{"compound": "(100)-oriented Sc2InN3 surface", "space_group": "P4/nmm, No. 129", "system": "film 4.8 angstroms in thickness", "method": "r²SCAN", "mean distance to the nearest neighbour [Å]": 2.156, "distance between the film's outermost nuclei [Å]": 3.254, "shortest distance between two atoms [Å]": 2.026}
{"compound": "La3Au2As4", "system": "film, in (010) orientation,, slab thickness of about 8 Å, indexed in the ordered cell, As atoms nearest the surface replaced with Sb", "method": "PBEsol", "mean distance to the nearest neighbour [Å]": 2.702, "height between the outermost atoms [Å]": 7.322, "distance from a replaced site to the nearest atom of the rest of the film [Å]": 2.713}